DFT results

Task: estimate the r2SCAN result for orthorhombic Li<sub>2</sub>CdSiS<sub>4</sub> (Pmn2<sub>1</sub>).
Answer: E<sub>form</sub> -1.1 eV atom⁻¹

Task: estimate the r2SCAN result for orthorhombic cesium sodium ruthenium oxide (CsNaRuO<sub>3</sub>) (Cmcm).
Answer: E<sub>form</sub> -1.4 eV atom⁻¹